First-principles data

compound	symmetry	method	size of the longitudinal piezoelectric coefficient d along c [pC/N]	largest coupling of a longitudinal thickness vibration [%]	largest longitudinal piezoelectric strain coefficient [pC/N]	largest longitudinal piezoelectric stress coefficient [C/m²]	largest transverse coefficient e31,f of a clamped film [C/m²]	largest longitudinal piezoelectric voltage coefficient [mV m/N]
Ba2Ta2O7	Cmcm	a symmetry test for piezoelectricity	0.0	0.0	0.0	0.00	0.00	0